DFT results

Within DFT-HSE06, a neutral Se monovacancy (site 2 of 3) in Zn8S4Se3Te (space group P3m1) (48-atom supercell) is found to have a calculated widest gap near the Fermi level of 1.165 eV and a calculated gap between filled and empty levels of 1.165 eV. A neutral Pd monovacancy in Ga4PdRh2Y (space group R-3m) (32-atom supercell, referenced to the pure elements) was studied in DFT-HSE06 (remark: doubtful: it includes the strain energy of another functional's geometry), where its defect formation energy equals 1.33 eV. Within DFT-r2SCAN, a Cu atom occupying an Al lattice site in zinc-blende aluminum antimonide (1/27 substitution) (remark: doubtful: the moment doesn't fit the electron count, so bands are partly filled on this k-mesh) is found to have a net spin moment of the cell of 1.239 μB and a largest spin moment on one atom of 0.178 μB. A Na atom occupying an In lattice site in indium(III) nitride (space group F-43m) (1/16 substitution) was studied in rev-vdW-DF2, where its net spin moment of the cell equals 1.939 μB and its largest spin moment on one atom equals 0.231 μB. Within PET-OMat-S (machine-learned potential), Zr5HfSc2N8 (space group I4/mmm) is found to have a bulk modulus of 229 GPa. Mn substituting for Ag in LaAgO (space group P4/nmm) (1 in 8) was studied in DFT-r2SCAN (remark: doubtful: the moment doesn't fit the electron count, so bands are partly filled on this k-mesh), where its calculated gap between filled and empty levels equals 0.000 eV. An Al atom occupying a Si lattice site (site 4 of 5) in Ta3Si5C8 (space group Pm) (1/10 substitution) was studied in DFT-r2SCAN, where its substitution energy equals -0.88 eV. Within DFT-HSE06, an InAg3Ca(100) slab (space group I4mm) (6.2 Å thick film) is found to have a density of states within about 0.2 eV of the Fermi level of 0.470 states/eV per atom. Ir3Zn (space group P-6m2) was studied in MACE-MPA-0 (machine-learned potential), where its elastic constant C44 equals 79.09 GPa, its Poisson's ratio (Hill average) equals 0.333, its longitudinal speed of sound in a polycrystal equals 4.870 km/s, its transverse speed of sound in a polycrystal equals 2.435 km/s and its elastic Debye temperature equals 334.4 K. Within PET-OMat-S (machine-learned potential), an In4PtSc5(110) slab (space group P4/mmm) (9.2 Å thick film) is found to have a surface energy of 0.98 J/m². ordered Sc1.5In0.5N (space group P63/mmc) was studied in PET-OMAD-S (machine-learned potential), where its elastic constant C44 equals 72.55 GPa and its Poisson's ratio (Hill average) equals 0.221. Within DFT-HSE06, a Ni3Ta(0001) slab (space group R-3m) (6.4 Å thick film) is found to have a calculated band gap of 0.00 eV.